crystal; space group; system; method; result
Fe-Co compound FeCo₂; #164; (10-10) surface plane, 10.2 Å slab; HSE06; "density of states within about 0.2 eV of the Fermi level 0.257 states/eV per atom; spin polarisation near the Fermi level -9.94 %; largest spin moment on one atom 3.396 μB"
indium vanadate-V; -; Sc_V defect, 1/4 substitution; PBEsol; "net spin moment of the cell 2 μB; largest spin moment on one atom 0.464 μB"
W2GeSi3; P21/m; Sb substituting for Ge, 1 in 4; r²SCAN+D3(BJ)-ATM; density of states within about 0.4 eV of the Fermi level 0.166 states/eV per atom
PtAlO4; Pmmm; -; r2SCAN; volume 10.1 Å³/atom
niobium boride Nb₃B₄; #12; Na_Nb defect (12-fold site), 1/15 substitution; PBEsol; substitution energy 3.40 eV
lanthanum rhodium silicide La₂RhSi₃; #191; Siᵢ⁰ defect, supercell size: 24 atoms; PBEsol; density of states within about 0.4 eV of the Fermi level 0.398 states/eV per atom
LiTl2TiCl6; -; (10-10) film, about 12 Å thick (on the ordered crystal's own axes), with F for the outermost Cl; PBEsol; ionization energy 3.86 eV
MgSc2Sn; P4/mmm; -; r²SCAN+SOC; density of states within about 0.4 eV of the Fermi level 0.908 states/eV per atom